Q: What does r2SCAN ΔSCF on r2SCAN+rVV10 geometries give for a surface Ga atom (bonded to 3 O, and to N of the adsorbate; 1.9 Å below the adsorbate-free surface's top heavy atom) beside reacted Ti(NMe2)4 (split into C6H18N3Ti (on O and Zn) and C2H6N (on Ga)) on bare amorphous InGaZnO4 substrate (coverage = 0.86/nm2) (remark: its lab check passed, but had no case like this; one small patch, and a learned potential made the glass; its calibration, in a metal, may not carry over; other products may be lower)?
A: The core-level Ga 2p3/2 binding energy (from the vacuum level of the adsorbate-free surface, calibrated to one measured line) is 1122.76 eV.

Q: What does r2SCAN give for Zn_i migration in sinoite (disilicon dinitride oxide) (path: the lowest for long-range travel along one line, charge 0) (remark: not checked against measurements)?
A: The migration barrier at a hydrostatic volume change of -1.5% is 0.487 eV, the migration barrier at a hydrostatic volume change of +1.5% is 0.453 eV, the migration barrier at -2% biaxial strain in the (001) plane is 0.626 eV, the migration barrier at +2% biaxial strain in the (001) plane is 0.380 eV, the migration barrier at -1% strain under uniaxial stress along [100] is 0.475 eV and the migration barrier at +1% strain under uniaxial stress along [100] is 0.466 eV.

Q: What does optB88-vdW//r2SCAN+rVV10 give for the reaction Ru(tmm)(CO)3 → C7H5O3Ru* + H* (by C-H scission; Ru(tmm)(CO)3 = tricarbonyl(trimethylenemethane)ruthenium) at a full inhibitor layer of HCOOH (bound by HCOOH → CHO2* + ½ H2; 7.6 per nm²), less one molecule per cell, on clean ruthenium (0001) surface (A = 1.57 nm² per cell) (remark: not checked against measurements; the inhibitors move aside, over an unknown barrier)?
A: The reaction energy (from the separated reactants to the adsorbed products) is 0.96 eV.

Task: estimate the r2SCAN result for the F_O defect in m-hafnium oxide (Wyckoff position 4e, coordinated by 3 Hf and 1 O at an average distance of 2.19 Å) (remark: this charge state isn't settled).
Answer: Bader charge of the F atom (defect charge +1) -0.80 e and Bader charge of the F atom (defect charge -1) -0.81 e

Task: estimate the PBE0-D3(BJ)//ωB97X-D3(BJ) result for the gas-phase reaction MoO2Br2 + SiF(OH)(OSiH3)2 → MoO(OSiF(OSiH3)2)(OH)Br2 (second reactant: a molecular model of a silanol beside a fluoride; surface modeled: silica) (remark: not checked against measurements).
Answer: reaction enthalpy at 298 K -24.8 kJ/mol

Q: What does transition-state theory on rev-vdW-DF2//r2SCAN+rVV10 give for the reaction MoCl5 → MoCl4* + Cl* at a full inhibitor layer of 1,2-ethanedithiol (bound by ethanedithiol → C2H4* + 2 S* + H2; 2.0 per nm²), less one molecule per cell, on clean tungsten (110) surface (surface cell area 1.48 nm², p = 10 Pa) (remark: not checked against measurements; the inhibitors move aside, over an unknown barrier; with estimated vibrations)?
A: The Arrhenius activation energy of the reaction from the adsorbed state (400 °C) is 0.39 eV, the log10 of the rate constant of the reaction from the adsorbed state in s⁻¹ (400 °C) is 10.3, the log10 of the reverse rate constant in s⁻¹ (400 °C) is 4.2 and the log10 of the reaction probability per collision (400 °C) is 0.0.

Task: estimate the r2SCAN result for the B_i defect in TiC (titanium carbide) (space group Fm-3m) (lowest-energy site, B coordinated by 4 C and 4 Ti, B from B2H6 with H2 as by-product) (remark: not checked against measurements).
Answer: solution energy (without zero-point energy) 2.08 eV and solution energy (with zero-point energy) 1.77 eV

Task: estimate the r2SCAN+rVV10 result for the reaction Si-C + H2 → Si-H + H-C of one molecule with one Si-C bond in H-containing amorphous SiOCN (11 at.% H, simulated as Si40O40N18C10H14) (at one 1.98 Å bond picked for a low transition state, with the attacked Si bonded to 2 O, 1 N and 1 C, and the leaving C to 2 H and 2 Si at angles of 97°, 109° and 140° to the bond, before the molecule comes) (remark: the glass is a bond-switching model).
Answer: Bader charge of the attacked Si 3.04 e and Bader charge of the leaving C -1.33 e

Q: What does LAK on r2SCAN geometries give for a metal with a share of the trapped electrons at an O vacancy (charge 0) in amorphous In2O3 (remark: such values missed their lab check, which had only other elements; a learned potential made the glass; most sites may ionize in a larger cell; some sites aren't minima in HSE06; some sites include a lasting rearrangement of the glass)?
A: The size of the quadrupole coupling C_Q of ¹¹⁵In (mean over the 6 sites where it's bonded to 5 O) is 196 MHz.

Task: estimate the scalar-relativistic r2SCAN result for a two-atom system of uncharged Mo and Pb in free space (spin-polarized (unrestricted), lowest state found) (remark: spin-contaminated, so the true ground state's may differ).
Answer: net number of unpaired spins (0.5 Å apart) 2, net number of unpaired spins (2 Å apart) 4, net number of unpaired spins (2.2 Å apart) 4, net number of unpaired spins (2.4 Å apart) 4 and net number of unpaired spins (2.6 Å apart) 4

Q: What does HSE06 give for the P_Al defect in alpha-alumina (space group R-3c) (spin state with total moment 0 μB for defect charge +2 and 1 μB for defect charge +1) (remark: one charge is never the lowest (negative U))?
A: The transition level above valence band (+2/+1) is 5.14 eV and the transition level below conduction band (+2/+1) is 2.97 eV.

Task: estimate the PBE0-D3(BJ)//ωB97X-D3(BJ) result for the gas-phase dissociative electron attachment e⁻ + TiCl3(OPh) → TiCl2(OPh)⁻ + Cl (remark: not checked against measurements).
Answer: thermochemical threshold energy at 0 K 2.24 eV